DFT results

formula; system; functional; remark; new O–Zn bond length in the product [Å]
(100) face of ZnCl2 in the δ phase; ligand transfer Cl* + HCOOH → HCOO* + HCl, which hands HCOO to a top Zn atom (originally bonded to 4 Cl), surface unit cell of 1.82 nm²; r2SCAN+rVV10; -; 1.92
fluorinated wurtzite ZnO(10-10), with 11.9 F per nm²; ligand transfer F* + Hacac → acac* + HF, which hands acac to a top Zn atom (originally bonded to 4 F and 1 O), 1.34 nm² cell; r2SCAN+rVV10; the surface is metastable, as it has a lower form; 1.94